First-principles data

Calculations on the reaction PH3(g) → PH2* + H* (dissociative adsorption) at the two atoms of one dimer (bare Si and bare Si) on otherwise H-covered 2×1 surface of 3C-SiC(001) (1.52 nm² cell) with r2SCAN+rVV10 yield a length of the new P-Si bond in the product of 2.28 Å and a length of the new H-Si bond in the product of 1.49 Å.

With r2SCAN on HSE06 geometries, we obtain for interstitial Au in wurtzite GaN (P63mc) (charge +2, spin 1/2, about Cs symmetry, nucleus: Ga with 4 N at 1.95 to 1.98 Å, 2.75 Å from the atom with the most spin) (remark: the isotropic part lacks core polarization; in a test radical the isotropic part was over 25% off the all-electron value) an isotropic ⁶⁹Ga hyperfine coupling a of -15.2 MHz and an axial ⁶⁹Ga hyperfine coupling b (A∥ = a + 2b) of 0.47 MHz.

With PBE0-D3(BJ) on r2SCAN+rVV10 geometries, we obtain for the reaction Si-H + CH3OH → Si-OCH3 + H2 of one molecule with one Si-H bond in amorphous hydrogenated silicon carbide (a-SiC:H) containing 42 at.% hydrogen (Si40C44H60 model) (at one 1.49 Å bond picked for a low transition state, with the attacked Si bonded to 1 H and 3 C, and the leaving H to 1 Si) (remark: barely checked against measurements; the glass is a bond-switching model; probably about 0.2 eV too low, to judge by coupled cluster on molecules) a transition-state energy (relative to the free gas and the empty glass) of 1.13 eV and an activation barrier (from the molecule's lowest state beside the bond) of 1.54 eV.

With r2SCAN, we obtain for F bound to the N vacancy in NbN (P-6m2, no. 187) (F next to 6 Nb and 8 N) (remark: not checked against measurements) a binding energy of interstitial F to the vacancy (positive if they attract, without zero-point energy) of 3.84 eV and a binding energy of interstitial F to the vacancy (positive if they attract, with zero-point energy) of 3.89 eV.

With PBEsol on rescaled RPBE geometries, we obtain for bromine at an interstitial site (Br_i) in Co (Fm-3m, no. 225) (ferromagnetic, most stable site, Br taken from Br2 gas) (remark: not checked against measurements; the small cell strains the interstitial, raising its energy) a solution energy (without zero-point energy) of 5.72 eV and a solution energy (with zero-point energy from RPBE) of 5.75 eV.

Calculations on a 5-atom Sn cluster on Si(100)-(2×1), with one H on each dimer atom (lowest form found, unreacted with the surface) with r2SCAN+rVV10 (remark: this method missed its lab check; the intact adatom is only metastable; rests on an intact structure that is metastable against reacting with the surface) yield a binding energy per atom against isolated adatoms (positive if bound) of 1.55 eV and an energy to detach one atom as an isolated adatom of 2.15 eV.

With PBEsol on HSE06 geometries, we obtain for a strontium atom occupying a hafnium lattice site complexed with a strontium atom occupying a hafnium lattice site (Sr_Hf–Sr_Hf) in ordered Hf0.5Zr0.5O2 (Pc, no. 7) (polar orthorhombic phase, Hf and Zr in alternate (001) planes, charge -1, spin 1/2, about C1 symmetry, nucleus: O with 1 O at 2.06 Å, 2 Hf at 2.16 to 2.28 Å and 2 Zr at 2.16 to 2.38 Å, 2.06 Å from the atom with the most spin) (remark: this charge is never the stable one) an isotropic ¹⁷O hyperfine coupling a of -54.7 MHz, an axial ¹⁷O hyperfine coupling b (A∥ = a + 2b) of -55.5 MHz, a quadrupole coupling eQVzz/h of ¹⁷O of -5.10 MHz and a net spin on the atom (in its Voronoi cell) of 0.350 electrons.

With HSE06, we obtain for Si on Al's site next to Ti on Al's site in wurtzite AlN (P63mc) (charge +1, spin 1/2, about C1 symmetry, nucleus: Al with 4 N at 1.88 to 1.89 Å, 3.13 Å from the atom with the most spin) (remark: the isotropic part lacks core polarization) a principal ²⁷Al hyperfine value (smallest in size) of 7.48 MHz, a principal ²⁷Al hyperfine value (middle in size) of 7.74 MHz and a principal ²⁷Al hyperfine value (largest in size) of 10.9 MHz.

Calculations on N on O's site next to Si on Hf's site in HfSiO4 (I41/amd) (charge +1, atom: Si with 5 O at 1.82 to 1.93 Å, 1 N at 1.86 Å and 1 Si at 2.63 Å, part of the defect) with PBEsol ΔSCF on r2SCAN geometries (remark: such values missed their lab check; the frozen core may make Si's shifts 10 to 20% too large) yield a core-level Si 2p binding-energy shift (relative to the perfect crystal) of 1.93 eV.

Calculations on S adatom on freestanding monolayer 1T-HfS2 with HSE06 (remark: one charge is never the lowest in HSE06 (negative U); a charge is only barely stable; such values missed their lab check) yield a transition level above valence band (-1/-2) of 1.96 eV and a transition level below conduction band (-1/-2) of 0.23 eV.

Calculations on a single Mn adatom at a B step (with a triangular microfacet) of Au(111) with transition-state theory on PBEsol with r2SCAN+rVV10's prefactor (remark: the same calculation in r2SCAN+rVV10 missed its lab check on barriers; the adatom is metastable, as it's lower once it enters or rearranges the surface) yield a rate per path of hopping along the step's foot (25 °C) of 2.9e+07 s⁻¹, a rate per path of hopping along the step's foot (100 °C) of 2.8e+08 s⁻¹, a rate per path of hopping along the step's foot (250 °C) of 3.7e+09 s⁻¹ and a rate per path of hopping along the step's foot (400 °C) of 1.5e+10 s⁻¹.

Calculations on Y on Ti's site in Ti2CN (I41/amd) (an ordered alloy) with RPBE on r2SCAN geometries (remark: not checked against measurements) yield a solution energy (against bulk Y and bulk Ti) of 2.18 eV.